When one impact of a neutral 4 eV Xe atom on bare Pt(111) (incident at 45° from the normal, on a line that passes 1.37 Å from Pt at the top and 0.74 Å from Pt at the top, slab at 0 K, at the moment of the greatest force on the projectile) is calculated with r2SCAN (remark: not checked against measurements; one trajectory, not a mean), the P.E. w.r.t. the resting slab and a non-interacting projectile is 1.63 eV.
When the third transition state in the aqueous cleavage of the Si-O bond of SiF3-OB(OH)3⁻ (a cluster model of borosilicate glass) by HF (3 further explicit waters, etchant at 1 mol/L, associative path; at this point: Si-O forms) is calculated with B3LYP-D4/C-PCM, the distance between the central Si and the leaving O is 1.725 Å, the magnitude of the imaginary vibrational frequency is 82 cm^-1, the length of the forming Si–O bond is 2.915 Å and the angle of the bond being formed to the leaving-group bond is 71 deg.